First-principles data

| Formula | Space group | Case | Method | Elastic constant C44 [GPa] | Poisson's ratio (Hill average) | Longitudinal speed of sound in a polycrystal [km/s] | Transverse speed of sound in a polycrystal [km/s] | Elastic Debye temperature [K] |
|---|---|---|---|---|---|---|---|---|
| Zn₅CdO₆ | #156 | on the lattice of MgZn5O6 | MACE-MPA-0 (machine-learned potential) | 21.84 | 0.415 | 5.709 | 2.173 | 317.4 |